RPBE on r2SCAN geometries run on Nb4N3 (I4/mmm), Y dissolved, element-rich limits at μi = μi(pure element) or where a vacancy formation energy reaches zero, other compounds neglected (remark: the same calculation in r2SCAN missed its lab check) finished: equilibrium activation energy of diffusion by Nb vacancies, from its most stable site (Nb-rich) = 4.89 eV, equilibrium activation energy of diffusion by Nb vacancies, from its most stable site (N-rich) = 3.52 eV